Calculated properties

r2SCAN meta-GGA run on BaRu9Ta16 in P4/nmm, No. 129 finished: formation energy = -0.28 eV/atom
r2SCAN+rVV10 run on CsNO3 in P31, No. 144 finished: formation energy = -1.14 eV/atom [experiment: formation enthalpy -506 kJ/mol, or -1.049 eV/atom (298 K)]
r2SCAN meta-GGA run on Ag3AlLaO12Ta3 in R-3c, No. 167 finished: formation energy = -2.54 eV/atom
r2SCAN+rVV10 run on Ga31Sb16Sn8Te8W in Cm, No. 8 finished: formation energy = -0.12 eV/atom
r2SCAN meta-GGA run on Al2GeZr in I4/mmm, No. 139 finished: formation energy = -0.42 eV/atom
HSE06 hybrid DFT run on As2BaCu2Mg2P2Sr2 in P-3, No. 147 finished: formation energy = -0.97 eV/atom
r2SCAN meta-GGA run on Ga3GeMgP5 in I-42d, No. 122 finished: formation energy = -0.46 eV/atom
r2SCAN meta-GGA run on Ni5O32Ta11 in Cmmm, No. 65 finished: formation energy = -2.71 eV/atom
r2SCAN meta-GGA run on BiCaLaO6Sr in Pc, No. 7 finished: formation energy = -2.65 eV/atom
BEEF-vdW run on Mg3Sn5O13 in P-1 finished: formation energy = -1.92 eV/atom
r2SCAN meta-GGA run on As4CsLaRu4 in Cmmm, No. 65 finished: formation energy = -0.58 eV/atom
r2SCAN meta-GGA run on HfTaTc2 in Fm-3m, No. 225 finished: formation energy = -0.56 eV/atom
r2SCAN meta-GGA run on NaCo3O6 in Cmcm finished: formation energy = -1.34 eV/atom
r2SCAN meta-GGA run on Ag8CuGa8GdHg14S32 in P1, No. 1 finished: formation energy = -0.49 eV/atom
r2SCAN+U run on Ba15Cu8O48PdW8 in Pmm2, No. 25 finished: formation energy = -2.40 eV/atom
r2SCANh run on SrAg7FeV7F48 in Cm finished: formation energy = -2.62 eV/atom
HSE06+D3 run on CuGeLiS4Zn in I-4, No. 82 finished: formation energy = -0.80 eV/atom
r2SCAN+rVV10 run on GeTe4Zn2 in I-4, No. 82 finished: formation energy = -0.31 eV/atom
r2SCAN+rVV10 run on Si3Y4 in I-43d, No. 220 finished: formation energy = -0.84 eV/atom
r2SCAN meta-GGA run on Ca2HfO4 in P4122 finished: formation energy = -3.49 eV/atom
r2SCANh run on O6SrTa2 in P-31m, No. 162 finished: formation energy = -3.27 eV/atom
r2SCAN+U run on Ba4CuO12Ti3 in C2/m, No. 12 finished: formation energy = -2.96 eV/atom
r2SCAN+U+rVV10 run on Cr3Fe2O12 in C2/c, No. 15 finished: formation energy = -1.51 eV/atom
r2SCAN meta-GGA run on ZnSF2 in R3 finished: formation energy = -1.79 eV/atom
r2SCAN+rVV10 run on HfIn14Sb15 in I-4, No. 82 finished: formation energy = -0.16 eV/atom
r2SCAN+rVV10 run on Cl3Ho2O in C2/m, No. 12 finished: formation energy = -3.00 eV/atom
r2SCAN+rVV10 run on As4BeGa2Ge in I-4, No. 82 finished: formation energy = -0.34 eV/atom
r2SCAN meta-GGA run on Ru2Si2Th in Fddd, No. 70 finished: formation energy = -0.87 eV/atom
r2SCANh run on Bi2MgTe4 in C2/m finished: formation energy = -0.48 eV/atom
B3LYP run on As12BeCd7P4Si8 in P1, No. 1 finished: formation energy = -0.21 eV/atom
r2SCAN+rVV10 run on As27In11Mg8Sn8 in I-4m2, No. 119 finished: formation energy = -0.36 eV/atom
r2SCAN meta-GGA run on BeO in Pm-3n, No. 223 finished: formation energy = -2.86 eV/atom [experiment: BeO (bromellite, P63mc): formation enthalpy -145.7 kcal/mol]